compound	space group	theory	formation energy [eV/atom]
rhombohedral Ca15O48Sn17	R3, no. 146	B3LYP	-2.3